α-LiGaO2 | r²SCAN | crystallographic density D_x 5.13 g/cm^3 | decomposition energy (negative if stable) 38 meV/atom | cohesive energy 4.70 eV/atom; vs experimental value: LiGaO2 (orthorhombic, point group mm2, Pna21): density 4.187 g/cm³ (single crystal)
CuAlS2 doped to 10^18.5 cm⁻³ with zinc and prepared at a growth temperature of 950 °C, a copper share of 1 and an anion share of 1 | VASP (PBEsol with hybrid band edges) | base-10 logarithm of the equilibrium solubility in cm⁻³ 21.06 | thermodynamic supersaturation -0.742 eV
Si: the Si(001) surface with 1 F, 1 Ge and 1 H added, and 1 Si removed, structure 3d0ba6 | Our DFT code (PBEsol) | energy relative to the starting structure -0.14 eV
cubic HfRh3B (Pm-3m) | r2SCAN+rVV10 | crystallographic density D_x 12.13 g/cm^3 | decomposition energy (negative if stable) 51 meV/atom | cohesive energy 6.90 eV/atom | DOS at E_F 0.02 per eV per atom
Hf5AlSn3 (P63/mcm) | r²SCAN | formation energy from the elements -0.5 eV/atom
tetragonal SnP, (110) surface plane | r2SCAN+rVV10 | WF 4.3 eV
monoclinic Ti2W2C3 (C2/m) | r²SCAN | net spin moment 0.0 μB per atom
LuPdPb (F-43m) | r2SCAN+rVV10 | average volume per atom 24 Å3/atom
CdInBr3 (Pnma) | r2SCAN+rVV10 | average volume per atom 29 Å3/atom
cubic Li2IrZn (F-43m), (111) surface plane | r²SCAN | E_surf 1.0 J/m^2
trigonal Ba5Ta4O15 (P-3m1) | r2SCAN (on a learned potential's structures, which DFT didn't relax again where its forces were small, with any size correction from that potential's own relaxations) | E_m(H_i) 0.55 eV
rhombohedral Cu2Hg3Cl8 (R-3m) | HSE06 | calculated smallest direct gap 1.89 eV
−1% strained Ir/Rh(111) | VASP (RPBE) | d-band centroid -2.07 eV | lowest second-layer exchange energy -0.01 eV | energy of adsorbed OH above the scaling-relation value 0.10 eV | overpotential for ORR 0.901 V | hydrogen overpotential 0.17 V
orthorhombic LaPtGe (Pmmn), (031) surface plane | r²SCAN | E_surf 1.1 J/m^2
trigonal AgAlS2 (P3m1), (10-11) surface plane | r2SCAN+rVV10 (remark: perhaps lowered by a distortion) | E_surf 0.6 J/m^2
orthorhombic BaCe4Rh5 (Cmcm) | PBE | average volume per atom 24 Å3/atom